Simulation summary

compound, symmetry, system, functional, remark, result
LaPdSn, P-62m, "(10-10) surface, ending in La over Pd", DFT (r2SCAN), -, E_surf 1.1 J/m2
Hg-1212 (Ba2CaCu2HgO6), "P4/mmm, No. 123", "(103) facet, outermost layer O, subsurface O and Ba", DFT (r2SCAN), -, E_surf 0.9 J/m2
V3Cr3Ga2(11-20) surface, "R32, No. 155", "outermost layer 2 V, subsurface 2 Ga and, on the other side, outermost layer V, subsurface Cr", DFT (r2SCAN), -, mean E_surf 2.27 J/m2; mean direction-averaged surface stress (tensile positive) 0.3 N/m
Pb2UTeO8(001) surface, "P21/c, No. 14", "outermost layer O, subsurface Pb", DFT (r2SCAN), -, E_surf 0.6 J/m2
Na3AlP2(010) surface, "Ibam, No. 72", "outermost layer Na, subsurface P", DFT (r2SCAN), -, E_surf 0.4 J/m2
Co6Ge2B, Amm2, "(010) surface, ending in Co over Ge", DFT (r2SCAN), -, "surface relaxation Δz of the outer Co atoms (relative to the slab center, outward positive) -0.17 angstrom"
IGZO (InGaZnO4), "P2/m, No. 10", "silicon–vacancy defect pair (SiGa–VZn), modeled as an ordered alloy", hybrid DFT (HSE06), the host may rearrange around Si_Ga–v_Zn(+2); a lower state of Si_Ga–v_Zn(+2) may be missing, charge-state transition level (+2/-1) referenced to the VBM 0.94 eV; charge-state transition level (+2/-1) under the CBM 2.05 eV
rock-salt thulium arsenide(110) surface, -, "outermost layer TmAs, subsurface TmAs", DFT (r2SCAN), -, E_surf 1.5 J/m2